Computed values

Ba1 Pt5 Si2 [Immm], (001) slab; r2SCAN; surface energy σ: 1.1 J m⁻²
Ba3LaO4 [C2/m]; r²SCAN+rVV10; cell volume per atom: 20 Å3/atom
Ga1 Hf3 N4 [Pm$\bar{3}$m]; r²SCAN+rVV10; heat of formation: -1.5 eV per atom
Cr3 Si1 Ta2 [P6$_{3}$/mmc]; optB88-vdW; mass density: 11.00 g cm⁻³; energy above the convex hull of competing phases: -64 meV atom⁻¹; total density of states (TDOS) at E$_{F}$: 0.41 per eV per atom
Mg2 Ru1 Zn3 [R$\bar{3}$m], (10$\bar{1}$1) slab; r2SCAN; E$_{vac}$ − E$_{F}$: 3.6 eV
Co1 Gd3 Ge2 [Pnma]; r2SCAN; cell volume per atom: 23 Å3/atom
Al2 Cu2 Se1 Te3 [C2]; HSE06; computed bandgap energy: 2.0 eV
C1 N2 Pb1 [Pnma]; the study of doping limits (r²SCAN+rVV10, against HSE06's band edges); n-type doping limit (E$_{CBM}$ − E$_{F}$): 0.31 eV; Fermi-level limit for hole doping, measured upward from the top of the valence band: 0.81 eV